Simulation summary

1. Sr$_3$Ru$_2$S$_7$ [I4/mmm]: r2SCAN meta-GGA density 4.418 g/cm³, mean distance to the nearest neighbour 2.550 Å, lattice constant a 4.481 Å, lattice constant c 25.80 Å, mean distance from the S site to its first shell of neighbours 2.414 Å
2. Mo2SSeTe2 [P3m1]: RPA@r2SCAN energy of formation -0.56 eV/atom
3. Co$_4$CuSe$_8$ [F-43m], under biaxial strain of +0.5% in the (111) plane: GAM density of states within about 0.4 eV of the Fermi level 0.717 states/eV per atom, energy relative to the unstrained cell 0.155 meV/atom, mean in-plane stress, positive in tension 0.361 GPa
4. VSnPtS6 [P3m1]: TASK largest spin moment on one atom 1.639 μB
5. BaSiP$_2$O$_8$ [C2/m]: DD-r2SCANH theoretical smallest direct gap 9.512 eV
6. Zn$_5$CdSiO$_8$ [Immm]: SevenNet-0 (machine-learned potential) energy of formation -1.53 eV/atom
7. YSb [Pm-3m], lattice fixed to that of LaSb: GGA-PBEsol (remark: doubtful) mean Fermi velocity 3.371 10⁵ m/s
8. Zr$_2$I$_4$BrCl [Pm]: HSE12s theoretical smallest direct gap 1.067 eV
9. K$_2$CdCl$_2$Br$_2$ [I4/mmm]: TASK mean electron mass 0.58 m_e
10. NbW2Mo8 [C2/m], +2.4% biaxial strain in the (001) plane, other dimensions held: r2SCAN meta-GGA density of states within about 0.4 eV of the Fermi level 0.534 states/eV per atom, energy relative to the unstrained cell 32.37 meV/atom, mean in-plane stress, positive in tension 13.10 GPa
11. ScTiCoIn [P4mm]: PET-OMat-S (machine-learned potential) volume 17.6 Å³/atom
12. HfZr$_3$Ti$_3$Ga [P3m1]: GGA-PBEsol volume 19.1 Å³/atom
13. NbMoCr$_2$C$_2$ [Pm]: GGA-PBEsol energy of formation -0.23 eV/atom
14. Ni6InGaN [P42/mmc]: SCAN+rVV10 density of states within about 0.4 eV of the Fermi level 0.586 states/eV per atom
15. Sn$_2$Si$_4$GeC [Pm], 4.5 GPa: HSE06 hybrid DFT density of states within about 0.2 eV of the Fermi level 0.037 states/eV per atom
16. FeCo$_4$Ni$_3$ [Pmm2]: BLYP (remark: doubtful: it includes the strain energy of another functional's geometry) energy of formation 0.05 eV/atom